Simulation summary

Compound  Space group  Case  Theory  Remark  Result
V2InO6  C2/m  +2.25% biaxial strain in the (001) plane, other dimensions held  DFT-PBEsol  -  density of states within about 0.2 eV of the Fermi level 0.367 states/eV per atom; spin polarisation near the Fermi level 90.04 %; largest spin moment on one atom 0.502 μB; energy relative to the unstrained cell 12.50 meV/atom; mean in-plane stress, positive in tension 7.899 GPa
Ni<sub>2</sub>Cu<sub>2</sub>InSb  P-6m2, hexagonal  -  rSCAN  -  density of states within about 0.2 eV of the Fermi level 0.237 states/eV per atom
Co<sub>3</sub>Mn<sub>2</sub>Pd<sub>2</sub>Ni  P-4m2, tetragonal  -  DFT-PBEsol  -  density of states within about 0.2 eV of the Fermi level 1.464 states/eV per atom; largest spin moment on one atom 3.132 μB; magnetocrystalline anisotropy (positive for an easy axis) 0.055 meV/atom; magnetocrystalline anisotropy per volume (positive for an easy axis) 0.734 MJ/m³; orbital moment of the most magnetic element 0.016 μB
PdAgZnTl  F-43m, cubic  -  r²SCAN+SOC  -  density of states within about 0.2 eV of the Fermi level 0.342 states/eV per atom; mean Fermi velocity 9.806 10⁵ m/s
WGaP  C2  +3% biaxial strain in the (001) plane  DFT-PBEsol  doubtful: it relaxed to a cell whose proportions differ from the given one's by over 8%  density of states within about 0.2 eV of the Fermi level 0.287 states/eV per atom; energy relative to the unstrained cell 19.31 meV/atom; mean in-plane stress, positive in tension 7.277 GPa
Ba<sub>2</sub>In<sub>7</sub>Sn  P-4m2, tetragonal  -1.5% uniaxial strain along [110], other dimensions held  v2-sregTM  doubtful  density of states within about 0.2 eV of the Fermi level 0.284 states/eV per atom
Ti<sub>2</sub>CoNiSi<sub>2</sub>  R3m, rhombohedral  +1% biaxial strain in the (0001) plane  TM  doubtful: the average over energy may be far from the value at the Fermi level itself, and can even change the other way  density of states within about 0.2 eV of the Fermi level 0.668 states/eV per atom
elemental chromium  P6<sub>3</sub>/mmc, hexagonal  -  DFT-r2SCAN  -  density of states within about 0.2 eV of the Fermi level 1.346 states/eV per atom; mean Fermi velocity 2.836 10⁵ m/s
Sr<sub>2</sub>Ga<sub>2</sub>Bi  Cmmm, orthorhombic  +2% biaxial strain in the (001) plane  DFT-r2SCAN  -  density of states within about 0.2 eV of the Fermi level 0.524 states/eV per atom; energy relative to the unstrained cell 5.703 meV/atom; mean in-plane stress, positive in tension 1.499 GPa
Y<sub>4</sub>CoCuS<sub>2</sub>  Amm2, orthorhombic  +3% biaxial strain in the (001) plane  DFT (LDA)  -  density of states within about 0.2 eV of the Fermi level 0.645 states/eV per atom
SbB<sub>3</sub>N<sub>4</sub>  Cm, monoclinic  -  GFN1-xTB (tight binding)  -  density of states within about 0.2 eV of the Fermi level 0.195 states/eV per atom
Eu<sub>2</sub>Zn<sub>7</sub>Al  P-4m2, tetragonal  +2% uniaxial strain along [110]  DFT-HSE06  doubtful  density of states within about 0.2 eV of the Fermi level 0.462 states/eV per atom; energy relative to the unstrained cell 1.200 meV/atom
hexagonal tantalum diboride  -  +3.6% uniaxial strain along [11-20], other dimensions held  DFT (LDA)  -  density of states within about 0.2 eV of the Fermi level 0.346 states/eV per atom; mean Fermi velocity 8.366 10⁵ m/s
1T-niobium(IV) telluride  -  -  vdW-DF3-opt2  -  density of states within about 0.2 eV of the Fermi level 0.688 states/eV per atom; mean Fermi velocity 4.270 10⁵ m/s
UMo4C4  I4/m  -  mBEEF  -  density of states within about 0.2 eV of the Fermi level 0.768 states/eV per atom
Ni<sub>3</sub>Ga  I4/mmm, tetragonal  -  DFT-PBEsol  -  density of states within about 0.2 eV of the Fermi level 1.264 states/eV per atom; mean Fermi velocity 1.912 10⁵ m/s; shear modulus (Hill average) 75.66 GPa; Young's modulus (Hill average) 202.3 GPa; elastic constant C11 281.1 GPa; elastic constant C12 149.3 GPa
Sb<sub>2</sub>O<sub>2</sub>Te  I4/mmm, tetragonal  -  DFT-PBEsol  -  density of states within about 0.2 eV of the Fermi level 0.100 states/eV per atom; shear modulus (Hill average) 33.04 GPa; Young's modulus (Hill average) 87.65 GPa; elastic constant C11 148.1 GPa; elastic constant C12 89.96 GPa; elastic constant C13 53.83 GPa
V<sub>2</sub>Au  C2/m, monoclinic  +1% biaxial strain in the (100) plane  r²SCAN+SOC  -  density of states within about 0.2 eV of the Fermi level 0.936 states/eV per atom
TaAg<sub>5</sub>Zn<sub>4</sub>  P4/mmm, tetragonal  -  DFT-HSE06  -  density of states within about 0.2 eV of the Fermi level 0.303 states/eV per atom
LaPtPdIn<sub>2</sub>  P4/nmm, tetragonal  +1.5% shear strain between [110] and [001]  DFT-r2SCAN  doubtful: it relaxed to a cell whose proportions differ from the given one's by over 8%  density of states within about 0.2 eV of the Fermi level 0.682 states/eV per atom; energy relative to the unstrained cell -0.559 meV/atom; shear stress -0.032 GPa
Zr<sub>5</sub>TeS<sub>3</sub>  Cm, monoclinic  -  DFT-r2SCAN  -  density of states within about 0.2 eV of the Fermi level 0.622 states/eV per atom
HfPd7  Fm-3m  at 4.5 GPa  DFT-PBEsol  -  density of states within about 0.2 eV of the Fermi level 0.881 states/eV per atom
ordered LaP<sub>0.8</sub>Sb<sub>0.2</sub>  R-3m, rhombohedral  -  vdW-DF2  -  density of states within about 0.2 eV of the Fermi level 0.171 states/eV per atom
Rh6IrPt  P4/mmm  -  HSEsol  -  density of states within about 0.2 eV of the Fermi level 0.781 states/eV per atom